Computed values

Au6GeBi2 in No. 164, (0001) facet, slab thickness = 12.3 Å; PBEsol (remark: doubtful); density of states within about 0.2 eV of the Fermi energy 0.342 states/eV per atom
Mg7Zn2Al2 in No. 12, (010) facet, slab thickness = 8.2 Å; r2SCAN; calculated band-gap energy 0.00 eV
Mg4PtCu in I422; PBEsol; calculated band-gap energy 0.00 eV
Mg4La2RhAg in No. 38, neutral missing lanthanum atom (v_La) (17-fold site), 32-atom simulation cell, with respect to the elemental phases; r2SCAN; ΔE_f 2.80 eV